Simulation summary

We ran r²SCAN on the (001) surface of YRh4B4 (P42/nmc) (ending in half a plane of Y over Rh2B2) and found that its tensile surface stress averaged over directions is 2.0 N/m.
When the (2-1-16) surface of InIrSe3 (R-3) (ending in Se over Se and In2Ir2Se2, from the bulk band edges) is calculated with r²SCAN+rVV10, the ionization energy is 5.4 eV.
When Sb incorporated on the Sn sublattice (SbSn) in orthorhombic Ca$_{2}$Sn (in the growth limit that most favours this defect) is calculated with r²SCAN with HSE06 band edges (remark: further charges may be stable), the formation energy with Fermi level at valence band top (charge +1) is -0.11 eV and the formation energy with Fermi level at valence band top (charge 0) is 0.28 eV.
We ran r²SCAN+rVV10 with HSE06 band edges on Li incorporated on the Mg sublattice (LiMg) in orthorhombic ordered Mg$_{0.75}$Hg$_{0.25}$Se (Pmn2$_{1}$) (Wyckoff site 4b, x = 0.25, y = 0.33, z = 0.5, growth conditions minimizing the defect formation energy) (remark: further charges may be stable) and found that its formation energy with Fermi level at valence band top (charge +1) is 1.15 eV, its formation energy with Fermi level at valence band top (charge 0) is 1.06 eV and its formation energy with Fermi level at valence band top (charge -1) is 1.65 eV.